Simulation summary

crystal, space group, system, functional, remark, volume [Å³/atom]
Au2Ag8InSn, Cm, -, N12, -, 18
SnPb3S2Se2, "Cmmm, No. 65", at 6 GPa, PBEsol, -, 24
InPt2Cd, "Pmm2, No. 25", -, BLYP, doubtful, 19
Au2NiMo, "P4mm, No. 99", -, PBEsol, -, 15
HgAg2GeSe2Te2, "Fmm2, No. 42", under uniaxial strain of -1.5% in the [100] direction, r²SCAN+D3(BJ)-ATM, -, 29
Ta3Si, "Pm-3m, No. 221", -, MS-B86bl, -, 17
Sc3Se2S2, "C2/m, No. 12", +2% (001) biaxial strain, MACE-MPA-0 (machine-learned potential), -, 22
Sn5HfSe12, "C2, No. 5", -, HSE06, doubtful: it relaxed to a cell whose proportions differ from the given one's by over 8%, 37
thortveitite-type Sc2Ge2O7, -, -, PBEsol, -, 12
NiRu3Cu8, P-3m1, -, PBEsol, -, 12
WTi2HfN4, "Pmm2, No. 25", -, PBEsol, -, 10
SnSi6C, "P3m1, No. 156", -, HSE06, -, 19